## hexagonal B2Hf in P6/mmm, solute Co atoms, rich limits from the elemental reference phases or the onset of spontaneous vacancy formation, neglecting secondary compound phases
RPBE on r²SCAN geometries results
remark: not checked against measurements; may not be converged with the cell's size; this route is in doubt
equilibrium activation energy for diffusion by the interstitial mechanism, relative to its most stable site (Hf-rich limit): 7.03 eV
equilibrium activation energy for diffusion by the interstitial mechanism, relative to its most stable site (B-rich limit): 6.87 eV

## As3≡Ga• dangling bond near the Al2O3/In0.5Ga0.5As(110) interface, 1.2 Å into the In0.5Ga0.5As from interface 1, the upper (110) face of In0.5Ga0.5As against Al2O3, total charge +1, reaction: Ga-H → bare Ga + H in a nearby bond
HISS results
remark: one path at one site in one model; the bonds that change differ from those named; not checked against measurements
saddle-point energy vs. neutral passivated site plus a hole at E_V of In0.5Ga0.5As: 1.08 eV
ΔE_FS vs. neutral passivated site and a hole at the In0.5Ga0.5As valence band maximum: 0.82 eV

## shorted metal-ferroelectric-metal structure of Pca2_1 ZrO2(001) with Ti-terminated TiN(111) as top and bottom electrodes, 8 cation planes thick, rock-salt TiN strained to fit the film, abrupt single-domain model, polarization counted from cubic fluorite, with 1/2 H added for each outermost cation at its top interface, polarized away from the top interface
RPBE on r²SCAN+rVV10 geometries results
remark: not checked against measurements; a band edge is near the Fermi level in r2SCAN+rVV10, so carriers may spill into the film; electrons in the film probably pin an interface's barrier; a band edge is near the Fermi level in r2SCAN+rVV10, so carriers may spill into the film in the reference capacitor; electrons in the film probably pin an interface's barrier in the reference capacitor
shift in the top-electrode electron injection barrier, referenced to the stoichiometric interface: -0.10 eV

## a Si vacancy near the interface of pseudomorphic Si on Si0.75Ge0.25(001), 7.4 Å into the Si from interface 1, at a site bonded to 4 Si
TASK results
remark: one site in one model; one charge is only metastable; the same calculation in HSE06 missed its lab check
thermodynamic charge transition level ε(+2/+1) referenced to the Si0.75Ge0.25 valence band maximum: -0.29 eV
thermodynamic charge transition level ε(+1/0) referenced to the Si0.75Ge0.25 valence band maximum: -0.23 eV